Computed values

SiHMe3 adsorbed on aminated monoclinic HfO2(001), with 3.8 bridging NH2 and 3.8 bridging OH per nm², coverage 0.95 per nm², intact | r2SCAN+rVV10 (remark: not checked against measurements; the surface is metastable, as it has a lower form) | adsorption energy, negative when adsorption is favourable: -0.60 eV
Si(OEt)4 adsorbed on a free monolayer of WS2, coverage 0.72 per nm², intact | ωB97M-V//r2SCAN+rVV10 (remark: not checked against measurements) | adsorption energy, negative when adsorption is favourable: -0.89 eV
GaMe3 adsorbed on α-quartz SiO2(0001) with 9.7 F per nm², coverage 0.70 per nm², intact | HSE06-D3//r2SCAN+rVV10 (remark: not checked against measurements) | adsorption energy, negative when adsorption is favourable: -0.36 eV
RuF4 adsorbed on C-precovered (7.4 nm⁻²) Al-terminated RuAl(100), surface cell area 1.07 nm² | optB88-vdW//rev-vdW-DF2 (remark: the same calculation in rev-vdW-DF2 missed its lab check on clean surfaces; the surface itself rearranges; the layer rearranges into a lower form than its reference; the search may have missed a lower arrangement of the layer) | surface binding energy of the adsorbate, E$_b$ (negative if bound): -8.23 eV | weakening of adsorption relative to the clean surface (positive if weaker): 0.39 eV
Hf(NEtMe)4 adsorbed on bare MgO(100), coverage 0.71 per nm², intact | RPBE-D3//r2SCAN+rVV10 (remark: not checked against measurements) | adsorption energy, negative when adsorption is favourable: -2.05 eV
HCOOH adsorbed on Ru(0001) with an O precoverage of 9.8 nm⁻², 1.02 nm² cell | optB88-vdW//rev-vdW-DF2 (remark: the same calculation in rev-vdW-DF2 missed its lab check on clean surfaces) | surface binding energy of the adsorbate, E$_b$ (negative if bound): -0.97 eV | weakening of adsorption relative to the clean surface (positive if weaker): -0.10 eV
HI adsorbed on the Rh(111) surface precovered with 3.0 × 10^14 CH$_2$CHCH$_2$/cm², 1.01 nm² cell | RPBE//rev-vdW-DF2 (remark: the same calculation in rev-vdW-DF2 missed its lab check on clean surfaces; an adsorbed state may be short-lived) | surface binding energy of the adsorbate, E$_b$ (negative if bound): 0.32 eV | weakening of adsorption relative to the clean surface (positive if weaker): 0.47 eV
SiHMe3 adsorbed on GaN(0001), with OH on three in four of the top Ga atoms and H2O on the rest, coverage 0.95 per nm², intact | ωB97M-V//r2SCAN+rVV10 (remark: not checked against measurements; the slab has an unscreened polarization field; the surface is metastable, as it has a lower form) | adsorption energy, negative when adsorption is favourable: -0.38 eV